Relaxed structures from a DFT study of interstitial Mg at the threading screw (c-type) dislocation in AlN (P63mc)

They can include metastable forms and reference structures, such as a clean host or a free molecule. Learned potentials proposed many of the starting structures, and made any amorphous part.

The defect in the dipole's cell (Al336MgN336), relaxed in r2SCAN:
673
Lattice="17.0646 -18.8737 2.4891 20.2065 18.8737 -2.4891 0 0 9.9566" pbc="T T T"
N 26.65 11.669 -1.419
N 15.867 14.328 -1.362
N 17.384 11.675 -1.344
N 20.463 11.697 -1.216
N 23.557 11.695 -1.241
N 18.928 14.41 -1.137
N 22.023 14.404 -1.074
Al 14.226 9.902 -1.019
Al 26.672 9.869 -0.868
Al 15.787 7.231 -0.813
Al 17.347 9.891 -0.767
Al 15.805 12.549 -0.846
N 20.484 17.113 -0.849
Al 25.092 7.202 -0.72
Al 20.445 9.897 -0.652
Al 23.554 9.894 -0.685
Al 25.126 12.573 -0.682
Al 18.881 7.2 -0.631
Al 21.982 7.206 -0.598
Al 18.903 12.593 -0.644
Al 22.013 12.588 -0.588
Al 17.356 15.293 -0.578
Al 17.32 4.511 -0.533
Al 23.512 4.523 -0.464
Al 20.413 4.512 -0.429
Al 20.469 15.284 -0.429
Al 18.858 1.816 -0.194
Al 21.932 1.822 -0.161
Al 24.987 1.838 -0.211
N 4.932 4.516 -0.125
Al 1.838 0.884 0.048
Al 17.29 -0.881 0.122
Al 20.394 -0.878 0.127
Al 4.921 0.883 0.067
Al 32.887 0.867 0.078
Al 36.019 0.873 0.065
N 32.83 4.468 0.141
N 7.989 4.627 0.09
Al 14.103 -0.926 0.212
Al 23.472 -0.867 0.197
Al 7.953 0.926 0.241
N 9.338 2.086 0.173
Al 26.509 -0.899 0.395
N 9.599 7.221 0.408
Al 15.76 -3.586 0.507
Al 6.467 3.6 0.467
N 11.069 -4.52 0.6
Al 25.063 -3.577 0.589
N 11.157 4.518 0.592
N 11.153 9.905 0.557
N 29.771 -4.458 0.695
Al 11.059 1.497 0.677
N 29.697 4.407 0.681
Al 12.662 -3.542 0.829
Mg 29.665 -1.481 0.849
Al 31.339 3.441 0.805
Al 7.983 6.359 0.808
N 12.704 7.216 0.768
Al 26.601 -6.33 0.928
Al 9.451 3.781 0.881
N 28.187 7.156 0.893
N 14.255 9.905 0.882
N 7.987 -4.499 1.05
Al 28.056 -3.701 1.003
N 12.862 1.969 1.044
N 26.637 9.86 1.032
N 15.817 12.593 1.049
N 31.599 -1.921 1.063
N 14.267 4.561 1.111
N 15.805 7.217 1.087
N 17.358 9.9 1.131
Al 11.132 -6.303 1.177
N 9.573 -1.746 1.216
N 26.574 4.494 1.19
Al 11.115 6.315 1.174
N 25.062 7.192 1.175
N 20.443 9.9 1.248
N 23.537 9.898 1.215
N 25.101 12.588 1.221
Al 9.573 -9.012 1.317
Al 29.74 -6.271 1.276
N 4.915 -4.482 1.333
Al 29.783 6.223 1.266
N 18.884 7.188 1.268
N 21.972 7.194 1.303
Al 12.67 9.008 1.326
N 18.911 12.611 1.255
N 22.005 12.603 1.312
N 17.372 15.323 1.318
N 17.321 4.479 1.366
N 23.495 4.494 1.438
Al 8.023 -6.313 1.548
Al 9.572 -3.628 1.504
N 6.448 -1.781 1.514
N 34.459 -1.725 1.539
N 20.407 4.483 1.472
Al 28.225 8.955 1.47
Al 14.228 11.695 1.469
N 20.47 15.307 1.469
Al 31.369 -3.641 1.587
N 3.374 -1.771 1.64
N 15.743 1.749 1.602
N 27.953 1.766 1.602
Al 12.691 3.686 1.568
Al 14.225 6.351 1.587
Al 15.782 9.013 1.625
N 18.841 1.774 1.706
N 21.921 1.783 1.741
N 24.948 1.8 1.69
Al 28.14 3.643 1.712
Al 26.637 6.308 1.673
Al 25.097 8.988 1.731
Al 26.659 11.639 1.663
Al 17.347 11.69 1.734
Al 15.798 14.38 1.696
Al 17.318 6.303 1.83
Al 18.886 8.995 1.805
Al 21.991 8.999 1.845
Al 23.558 11.686 1.838
Al 6.481 -3.616 1.905
N 1.829 0.928 1.947
Al 15.751 3.609 1.934
Al 20.422 6.302 1.939
Al 23.526 6.311 1.898
Al 20.449 11.693 1.86
Al 18.9 14.391 1.937
N 17.285 -0.931 2.017
N 20.406 -0.919 2.03
N 4.923 0.93 1.972
N 35.987 0.942 1.957
N 32.76 1.038 2.022
Al 25.05 3.632 2.045
Al 22.015 14.38 2.003
Al 3.373 -3.601 2.054
N 14.079 -0.981 2.133
N 23.518 -0.912 2.107
Al 32.841 -0.896 2.13
N 7.957 0.936 2.104
Al 18.853 3.607 2.108
Al 21.953 3.614 2.142
Al 7.901 -0.892 2.211
Al 10.686 -0.731 2.196
Al 14.111 0.946 2.206
Al 20.47 17.071 2.23
N 18.892 -14.367 2.298
N 18.863 -3.609 2.287
N 21.98 -3.602 2.325
Al 1.826 -0.906 2.336
Al 4.914 -0.912 2.314
N 26.621 -0.9 2.296
Al 35.994 -0.898 2.309
N 15.77 -14.37 2.366
N 15.745 -3.623 2.403
Al 29.119 0.61 2.435
Al 17.285 0.91 2.365
Al 20.383 0.915 2.42
Al 26.402 0.927 2.421
N 10.974 0.987 2.433
N 6.485 3.624 2.373
N 17.326 -11.685 2.491
N 20.438 -11.67 2.473
N 18.878 -8.985 2.519
N 17.316 -6.301 2.501
N 20.429 -6.288 2.46
N 25.098 -3.596 2.498
Al 23.448 0.926 2.453
N 23.53 -11.633 2.604
N 15.767 -9.009 2.624
N 21.986 -8.965 2.563
N 23.546 -6.284 2.572
Al 3.378 1.786 2.643
N 14.202 -11.693 2.663
N 14.205 -6.352 2.692
N 12.636 -3.694 2.734
Al 15.728 -1.773 2.745
Al 18.852 -1.781 2.698
Al 21.963 -1.776 2.741
Al 34.426 1.793 2.677
N 9.556 3.699 2.739
N 31.301 3.673 2.723
N 8.029 6.334 2.708
Al 17.343 -15.291 2.825
Al 20.441 -15.291 2.828
N 25.102 -8.978 2.752
N 26.65 -6.301 2.829
N 29.74 -1.028 2.83
Al 6.451 1.787 2.759
N 12.638 -9.014 2.875
Al 20.422 -4.473 2.945
N 28.184 -3.646 2.909
Al 25.079 -1.766 2.896
Al 14.242 -15.302 2.961
Al 18.889 -12.592 3.011
N 11.068 -11.716 2.975
Al 17.321 -4.482 2.983
Al 9.497 1.852 3.034
Al 4.922 4.492 2.95
Al 15.787 -12.598 3.1
Al 21.98 -12.58 3.07
Al 17.339 -9.899 3.134
Al 20.433 -9.88 3.107
Al 18.882 -7.182 3.081
Al 21.977 -7.167 3.12
N 11.085 -6.321 3.077
Al 23.527 -4.467 3.05
N 11.156 6.286 3.074
Al 23.518 -9.859 3.233
N 9.534 -9.014 3.215
Al 15.79 -7.213 3.194
N 29.778 -6.277 3.176
Al 14.239 -4.552 3.182
Al 7.983 4.529 3.222
Al 32.908 4.527 3.178
N 29.735 6.281 3.169
N 12.705 8.983 3.227
Al 12.673 -12.614 3.337
Al 14.232 -9.905 3.309
Al 25.071 -7.182 3.308
Al 26.598 -4.502 3.346
Al 12.726 -1.972 3.326
Al 28.204 -1.847 3.335
Al 31.372 1.96 3.309
N 7.963 -6.344 3.448
N 9.432 -3.736 3.374
N 28.192 8.972 3.37
N 14.267 11.677 3.369
Al 26.633 -9.864 3.487
Al 12.678 -7.222 3.473
N 31.338 -3.565 3.477
N 12.66 3.522 3.465
N 14.241 6.277 3.481
Al 9.565 7.205 3.479
N 15.805 8.981 3.524
Al 11.121 -9.927 3.611
Al 28.187 -7.175 3.605
N 28.038 3.786 3.558
N 26.585 6.349 3.571
N 25.073 9.001 3.63
Al 11.122 9.899 3.638
N 17.38 11.673 3.63
N 26.641 11.659 3.564
N 15.871 14.352 3.582
Al 11.103 -4.532 3.664
Al 11.071 4.505 3.691
N 17.336 6.272 3.728
N 18.903 8.977 3.704
N 21.991 8.99 3.745
N 23.554 11.7 3.738
Al 9.57 -7.23 3.833
Al 29.74 -4.498 3.77
N 6.442 -3.583 3.814
N 10.97 -1.38 3.799
N 15.77 3.563 3.825
Al 29.743 4.503 3.756
N 20.429 6.279 3.837
N 23.515 6.291 3.799
N 20.464 11.693 3.761
N 18.934 14.394 3.838
N 29.603 1.492 3.864
N 25.042 3.601 3.948
Al 12.657 7.2 3.859
N 22.027 14.403 3.904
N 3.357 -3.574 3.953
N 32.859 -0.806 4.04
N 18.864 3.577 4.005
N 21.955 3.582 4.04
Al 28.214 7.188 3.961
Al 14.225 9.889 3.963
Al 31.206 -1.763 4.132
N 7.922 -0.872 4.059
N 14.103 0.862 4.12
Al 26.664 9.867 4.113
Al 15.805 12.561 4.118
N 20.498 17.102 4.128
Al 7.976 -4.607 4.165
Al 9.297 -2.067 4.197
N 1.823 -0.876 4.235
N 4.904 -0.877 4.214
N 35.994 -0.865 4.203
Al 14.182 4.491 4.164
Al 15.765 7.197 4.165
Al 17.339 9.883 4.209
N 17.286 0.876 4.257
N 20.398 0.885 4.317
N 23.487 0.892 4.349
N 26.517 0.902 4.272
Al 12.426 1.762 4.276
Al 26.572 4.625 4.306
Al 18.871 7.194 4.345
Al 25.071 7.231 4.261
Al 20.441 9.893 4.326
Al 23.546 9.903 4.295
Al 18.905 12.583 4.333
Al 25.125 12.577 4.297
Al 4.913 -4.508 4.412
Al 27.908 2.097 4.36
Al 17.293 4.499 4.443
Al 21.975 7.205 4.382
Al 22.011 12.589 4.391
Al 17.367 15.264 4.406
N 3.418 1.816 4.542
Al 20.405 4.506 4.549
Al 23.505 4.52 4.515
Al 20.474 15.276 4.548
N 15.797 -1.828 4.64
N 18.884 -1.808 4.597
N 22.003 -1.801 4.641
Al 34.395 -1.791 4.585
Al 15.683 1.803 4.62
N 34.534 1.859 4.557
N 20.445 -15.257 4.728
N 17.336 -15.25 4.724
Al 3.368 -1.809 4.726
Al 6.449 -1.813 4.651
N 6.546 1.812 4.66
N 20.443 -4.49 4.846
N 25.165 -1.788 4.802
Al 18.833 1.812 4.777
Al 21.939 1.821 4.827
Al 25.022 1.84 4.808
N 14.221 -15.231 4.852
N 18.892 -12.57 4.91
N 17.33 -4.507 4.882
N 9.728 1.859 4.893
N 4.96 4.507 4.853
N 15.777 -12.567 4.999
N 21.997 -12.563 4.971
N 17.338 -9.892 5.033
N 20.444 -9.874 5.008
N 18.889 -7.189 4.981
N 22 -7.174 5.021
N 23.57 -4.481 4.955
Al 1.861 0.888 5.023
Al 36.056 0.896 5.019
Al 17.346 -17.081 5.122
N 23.548 -9.863 5.131
N 15.792 -7.231 5.092
N 14.266 -4.625 5.078
Al 17.334 -0.882 5.089
Al 20.431 -0.879 5.105
Al 4.963 0.88 5.056
Al 33.055 0.932 5.129
N 31.667 2.128 5.135
N 8.071 4.522 5.113
N 32.95 4.649 5.074
N 12.658 -12.541 5.224
N 14.216 -9.882 5.206
N 25.111 -7.184 5.206
N 26.685 -4.492 5.238
N 12.911 -2.088 5.16
Al 14.296 -0.929 5.238
Al 23.549 -0.87 5.175
Al 8.153 0.92 5.168
N 28.404 -1.765 5.278
Al 18.894 -14.389 5.377
N 26.667 -9.876 5.386
N 12.651 -7.221 5.375
Al 18.884 -3.576 5.365
Al 21.99 -3.57 5.404
Al 26.716 -0.851 5.384
N 9.613 7.207 5.377
Al 15.795 -14.389 5.451
N 11.093 -9.907 5.512
N 28.231 -7.19 5.505
Al 20.436 -6.27 5.539
Al 15.787 -3.6 5.468
Al 6.493 3.583 5.463
N 11.155 9.896 5.537
Al 17.346 -11.693 5.569
Al 20.438 -11.68 5.552
Al 18.889 -8.982 5.596
Al 21.982 -8.965 5.644
Al 17.34 -6.287 5.574
N 11.091 -4.521 5.564
Al 25.101 -3.56 5.595
Al 29.926 1.56 5.65
N 11.18 4.51 5.584
N 29.737 4.491 5.646
Al 14.242 -11.682 5.732
Al 23.52 -11.661 5.692
Al 15.8 -9.008 5.702
N 9.541 -7.219 5.734
Al 23.539 -6.264 5.652
N 29.811 -4.515 5.663
Al 11.184 -1.509 5.654
Al 25.083 -8.973 5.83
Al 14.268 -6.36 5.784
Al 9.588 3.531 5.803
Al 31.479 3.83 5.84
Al 8.024 6.301 5.778
N 12.701 7.201 5.755
Al 26.64 -6.281 5.901
Al 12.797 -3.785 5.864
N 28.183 7.188 5.866
N 14.258 9.89 5.861
Al 12.68 -9.011 5.952
Al 28.217 -3.576 5.958
N 9.38 -1.975 6.01
N 14.255 4.49 6.046
N 26.645 9.888 6.014
N 15.845 12.548 6.017
Al 11.127 -11.7 6.059
Al 11.131 -6.319 6.141
N 7.975 -4.564 6.069
N 31.414 -1.849 6.066
N 15.799 7.194 6.06
N 17.364 9.879 6.107
N 12.671 1.735 6.216
N 28.116 1.91 6.194
N 26.587 4.541 6.202
Al 11.113 6.293 6.164
N 18.887 7.183 6.245
N 25.066 7.208 6.161
N 20.448 9.896 6.227
N 23.54 9.905 6.195
N 18.921 12.598 6.235
N 25.112 12.601 6.197
Al 9.576 -9.01 6.291
Al 29.743 -6.289 6.273
N 4.915 -4.476 6.311
N 17.324 4.481 6.345
Al 29.774 6.277 6.253
N 21.977 7.192 6.282
Al 12.672 8.997 6.305
N 22.013 12.604 6.291
N 17.395 15.297 6.315
N 20.419 4.481 6.449
N 23.511 4.485 6.413
Al 14.239 11.681 6.44
N 20.485 15.303 6.448
Al 9.55 -3.693 6.534
Al 31.35 -3.658 6.505
N 6.496 -1.752 6.547
N 34.475 -1.786 6.482
N 15.797 1.778 6.524
Al 12.672 3.619 6.499
Al 14.22 6.305 6.54
Al 28.228 8.979 6.45
Al 8.017 -6.353 6.55
N 3.392 -1.77 6.626
Al 15.782 8.995 6.599
Al 26.681 11.677 6.642
Al 29.936 -1.031 6.684
N 18.869 1.777 6.676
N 21.968 1.782 6.722
N 25.09 1.775 6.698
Al 28.152 3.648 6.68
Al 26.644 6.338 6.674
Al 25.104 9.005 6.713
Al 17.363 11.663 6.713
Al 15.848 14.303 6.694
Al 17.32 6.301 6.807
Al 18.893 8.987 6.783
Al 21.997 8.998 6.823
Al 20.46 11.689 6.84
Al 23.569 11.693 6.816
Al 6.488 -3.61 6.884
N 1.877 0.925 6.923
N 36.096 0.931 6.918
Al 15.759 3.613 6.911
Al 20.428 6.3 6.916
Al 23.534 6.308 6.874
Al 18.923 14.378 6.92
N 17.388 -17.046 7.015
Al 3.378 -3.6 7.036
N 17.331 -0.929 6.994
N 20.434 -0.917 7.005
N 4.976 0.93 6.95
N 33.18 0.905 6.966
Al 25.074 3.627 7.026
Al 22.03 14.381 6.982
N 14.289 -0.944 7.103
N 23.552 -0.916 7.069
Al 32.945 -0.915 7.102
N 30.371 0.7 7.122
N 8.175 0.976 7.088
Al 18.863 3.608 7.081
Al 21.967 3.612 7.123
Al 8.127 -0.95 7.159
Al 11.571 0.703 7.193
Al 14.349 0.883 7.215
Al 20.491 17.07 7.205
N 18.91 -14.365 7.277
N 18.881 -3.608 7.266
N 21.995 -3.601 7.302
Al 1.842 -0.908 7.314
Al 4.952 -0.91 7.298
N 26.729 -0.919 7.281
Al 36.009 -0.909 7.269
Al 17.329 0.913 7.338
N 15.802 -14.352 7.35
N 20.438 -6.289 7.439
N 15.769 -3.624 7.374
N 11.264 -1.014 7.423
Al 20.415 0.917 7.393
Al 23.523 0.924 7.418
Al 26.707 0.985 7.385
N 6.509 3.621 7.358
N 17.342 -11.676 7.469
N 20.452 -11.674 7.453
N 18.888 -8.984 7.497
N 21.996 -8.975 7.543
N 17.328 -6.301 7.476
N 25.115 -3.593 7.489
N 23.556 -11.666 7.588
N 14.238 -11.636 7.633
N 15.782 -8.991 7.602
N 23.552 -6.285 7.551
Al 3.416 1.786 7.619
N 25.107 -8.988 7.727
N 14.223 -6.335 7.685
N 12.693 -3.708 7.723
Al 18.88 -1.779 7.679
Al 21.983 -1.772 7.716
Al 6.529 1.77 7.693
Al 31.716 1.842 7.682
Al 34.602 1.782 7.698
N 9.616 3.685 7.708
N 31.366 3.679 7.69
N 8.042 6.345 7.67
Al 17.362 -15.287 7.806
Al 20.46 -15.291 7.806
N 26.657 -6.321 7.792
N 28.224 -3.683 7.834
Al 15.801 -1.789 7.766
Al 14.264 -15.269 7.925
N 12.646 -8.995 7.854
Al 20.434 -4.474 7.924
Al 25.098 -1.744 7.857
Al 4.936 4.484 7.933
Al 18.9 -12.59 7.989
N 11.086 -11.681 7.968
N 11.09 -6.293 8.043
Al 17.336 -4.485 7.958
Al 23.536 -4.467 8.034
Al 12.752 -1.863 8.028
Al 15.801 -12.58 8.072
Al 21.993 -12.589 8.052
Al 17.347 -9.892 8.113
Al 20.44 -9.883 8.086
Al 18.889 -7.182 8.059
Al 21.984 -7.172 8.099
N 11.16 6.31 8.065
Al 23.53 -9.879 8.208
N 9.537 -8.987 8.194
Al 15.803 -7.202 8.181
N 29.782 -6.292 8.175
Al 14.269 -4.533 8.21
Al 8.013 4.545 8.152
Al 32.933 4.508 8.209
N 29.726 6.224 8.157
N 12.708 8.997 8.204
Al 12.729 -12.516 8.33
Al 14.248 -9.872 8.29
Al 25.076 -7.192 8.28
Al 26.62 -4.524 8.293
Al 9.528 1.964 8.297
N 14.265 11.69 8.341
Al 12.683 -7.205 8.447
N 8.003 -6.283 8.445
N 31.436 -3.708 8.399
N 9.584 -3.534 8.431
Al 28.103 -1.938 8.41
N 12.813 3.726 8.368
N 14.28 6.334 8.441
N 28.194 8.955 8.351
Al 26.635 -9.878 8.463
Al 9.567 7.21 8.462
N 15.814 9.003 8.499
Al 11.124 -9.898 8.594
Al 28.187 -7.183 8.589
N 29.881 -1.327 8.581
N 28.101 3.514 8.581
N 26.616 6.284 8.566
N 25.087 8.986 8.61
Al 11.122 9.9 8.615
Al 11.174 -4.512 8.663
Al 29.767 -4.494 8.742
Al 29.769 4.417 8.741
Al 11.143 4.524 8.651
N 17.346 6.284 8.71
N 18.908 8.981 8.684
N 21.995 8.991 8.723
Al 9.586 -7.205 8.825
N 6.473 -3.567 8.775
N 11.28 1.36 8.786
N 15.799 3.577 8.821
N 20.435 6.283 8.815
N 23.52 6.289 8.772
Al 12.674 7.218 8.825
N 3.376 -3.573 8.934
Al 29.973 0.56 8.916
N 25.031 3.59 8.917
N 32.967 -0.874 8.969
N 18.878 3.579 8.981
N 21.958 3.587 9.021
Al 28.223 7.163 8.952
Al 8.057 -4.496 9.124
N 8.139 -0.867 9.073
N 14.327 0.862 9.062
Al 31.538 -2.013 9.184
Al 9.81 -1.768 9.227
N 1.845 -0.877 9.212
N 4.959 -0.876 9.19
N 36.02 -0.873 9.169
N 17.337 0.876 9.236
Al 12.949 2.058 9.189
Al 14.264 4.601 9.164
N 20.401 0.882 9.29
N 23.458 0.883 9.308
N 26.481 0.869 9.296
Al 26.626 4.509 9.26
Al 4.944 -4.495 9.387
N 3.385 1.817 9.517
Al 6.556 -1.805 9.567
N 18.845 -1.809 9.58
N 21.948 -1.806 9.616
Al 34.453 -1.803 9.591
N 31.344 1.727 9.584
N 6.461 1.829 9.588
N 34.46 1.807 9.597
N 17.356 -15.253 9.708
N 20.462 -15.257 9.705
Al 3.403 -1.807 9.695
N 15.713 -1.814 9.668
N 25.009 -1.811 9.748
Al 15.789 1.81 9.663
Al 28.02 1.774 9.673
N 14.246 -15.25 9.834
N 20.421 -4.493 9.824
N 18.894 -12.568 9.889
N 17.302 -4.501 9.861
N 23.532 -4.499 9.932
N 12.535 -1.867 9.887
N 15.78 -12.562 9.973
N 22.001 -12.569 9.952
N 17.329 -9.882 10.013
N 20.439 -9.876 9.987
N 18.875 -7.186 9.96
N 21.986 -7.181 9.998
Al 17.404 -17.086 10.105
N 23.54 -9.872 10.106
N 15.765 -7.202 10.078
N 14.185 -4.527 10.1
N 12.673 -12.556 10.231
N 14.212 -9.88 10.19
N 25.085 -7.216 10.18
N 26.597 -4.599 10.188
N 27.869 -2.048 10.193
N 12.635 -7.215 10.345
Al 18.863 -3.577 10.343
Al 15.81 -14.382 10.421
Al 18.908 -14.386 10.355
N 26.665 -9.875 10.365
Al 21.966 -3.573 10.38
Al 17.345 -11.688 10.547
Al 20.44 -11.682 10.53
N 11.086 -9.916 10.493
N 28.22 -7.19 10.491
Al 20.425 -6.272 10.517
Al 18.884 -8.98 10.575
Al 21.977 -8.969 10.619
Al 17.327 -6.28 10.558
Al 23.525 -6.275 10.626
Al 14.25 -11.68 10.724
Al 23.524 -11.665 10.662
Al 15.789 -8.991 10.684
N 9.543 -7.215 10.722
Al 25.071 -8.989 10.808
Al 14.224 -6.308 10.757
Al 12.673 -9.007 10.932
Al 11.118 -11.719 11.036
N 17.353 -17.057 12.005
